Calculated properties

| crystal | space group | system | method | zero phonon line (electron capture at charge -1) [eV] | relaxation energy (electron capture at charge -1) [eV] | mean phonon energy (electron capture at charge -1) [meV] | lower bound on the Huang Rhys factor (electron capture at charge -1) | classical barrier to nonradiative capture (electron capture at charge -1) [eV] | emission width at 300 K (electron capture at charge -1) [eV] |
|---|---|---|---|---|---|---|---|---|---|
| MgAl2O4 spinel | Fd-3m | Na on Al's site | r2SCAN with HSE06 band edges + a polaron self-interaction correction | 4.52 | 1.22 | 76 | 16.2 | 2.23 | 0.75 |